First-principles data

When CdAs2O6 (P-31m) (at 3 GPa) is calculated with PBEsol, the volumetric change is -2.133 %.
When MgGeO3 ilmenite (at 8 gigapascals) is calculated with PBEsol, the volumetric change is -4.059 %.
We ran PBEsol on trigonal LiNbO3 (at 4 gigapascals) and found that its volumetric change is -3.145 %.
We ran PBEsol on cristobalite-type BAsO4 (I-4) (at 10 gigapascals) and found that its volumetric change is -14.27 %.
We ran PBEsol on rhombohedral YOF (at 10 gigapascals) and found that its volumetric change is -5.753 %.
We ran PBEsol on wurtzite CdSe (P63mc) (at 1.5 GPa) and found that its volumetric change is -2.660 %.
When tetragonal KHF2 (at 8 gigapascals) is calculated with PBEsol, the volumetric change is -15.89 %.
We ran PBEsol on GaAlN2 (R3m) (at 1.5 GPa) and found that its volumetric change is -0.750 %.
When rutile GeO2 (P4_2/mnm) (at 8 gigapascals) is calculated with PBEsol, the volumetric change is -3.199 %.
When wurtzite ZnO (P63mc) (at 12 GPa) is calculated with PBEsol, the volumetric change is -6.734 %.
We ran PBEsol on rutile OsO2 (at 15 gigapascals) and found that its volumetric change is -4.397 %.
We ran PBEsol on Pt2Si (I4/mmm) (at 3 gigapascals) and found that its volumetric change is -1.270 %.
When hexagonal PdTe (at 3 gigapascals) is calculated with PBEsol, the volumetric change is -2.399 %.
We ran PBEsol on B2PSb (P-4m2) (at 2 gigapascals) and found that its volumetric change is -1.462 %.
We ran PBEsol on γ-TiAl (P4/mmm) (at 6 GPa) and found that its volumetric change is -4.459 %.
When hexagonal LiO (P6_3/mmc) (at 1.5 gigapascals) is calculated with PBEsol, the volumetric change is -1.856 %.
When Ca2ZnN2 (I4/mmm) (at 4 gigapascals) is calculated with PBEsol, the volumetric change is -4.110 %.
We ran PBEsol on tetragonal LaC2 (I4/mmm) (at 4 GPa) and found that its volumetric change is -3.663 %.
When WC-type NbN (P-6m2) (at 3 gigapascals) is calculated with PBEsol, the volumetric change is -0.872 %.
We ran PBEsol on w-BN (P63mc) (at 16 GPa) and found that its volumetric change is -3.783 %.
When LaAgSb2 (P4/nmm) (at 2 gigapascals) is calculated with PBEsol, the volumetric change is -2.668 %.
We ran PBEsol on rhombohedral Sb (at 0.5 gigapascals) and found that its volumetric change is -1.102 %.
We ran PBEsol on D022 NbAl3 (I4/mmm) (at 15 GPa) and found that its volumetric change is -8.910 %.
When CdZnSe2 (P-4m2) (at 6 GPa) is calculated with PBEsol, the volumetric change is -8.111 %.